Simulation summary

| Compound | Symmetry | Theory | Result |
|---|---|---|---|
| Cu2ZnSe2S | Cmc21 | DFT-r2SCAN | cell volume per atom 20.0 Å³ per atom |
| GeVO4 | I41md | G0W0@HSE06 | smallest direct QP gap between same-spin bands from one-shot GW on HSE06 3.18 eV; CBM spin splitting ΔE_CBM (G₀W₀/HSE06) 0.00 eV; G0W0 quasiparticle band gap with an HSE06 starting point 3.14 eV; energy separation between spin-up and spin-down valence band maxima from one-shot GW on HSE06 0.00 eV |